Calculated properties

compound & system & method & remark & result \\
\hline
(101)-oriented alpha-cristobalite SiO2 with a silanol number of 4.9 OH/nm2 (all single silanols) & reaction O-SiHCl2* + H2O → O-SiCl2(OH)* + H2 (co-reactant's ligand exchange; following O-H* + SiHCl3 → O-SiHCl2* + HCl; the grafted Si is bonded to one O of the surface), slab area 1.63 nm² per cell & transition-state theory on rev-vdW-DF2//r2SCAN+rVV10 & r2SCAN+rVV10 missed its lab check on barriers & log10 of the rate constant of crossing the barrier in s⁻¹ (from the adsorbed state, 300 °C) 1.0; log10 of the rate constant of crossing the barrier in s⁻¹ (from the adsorbed state, 400 °C) 2.4 \\
β-phase Si3N4(0001) at coverages of 6.0 NH2 nm⁻² and 6.0 NH nm⁻² & reaction N-H* + Y(MeCp)3 → N-Y(MeCp)2* + MeCpH (first ligand exchange), slab area 1.50 nm² per cell & transition-state theory on r2SCAN+rVV10 & this method missed its lab check on barriers & log10 of the rate constant of crossing the barrier in s⁻¹ (from the adsorbed state, 100 °C) -9.2; log10 of the rate constant of crossing the barrier in s⁻¹ (from the adsorbed state, 200 °C) -4.7; log10 of the rate constant of crossing the barrier in s⁻¹ (from the adsorbed state, 300 °C) -1.7; log10 of the rate constant of crossing the barrier in s⁻¹ (from the adsorbed state, 400 °C) 0.4 \\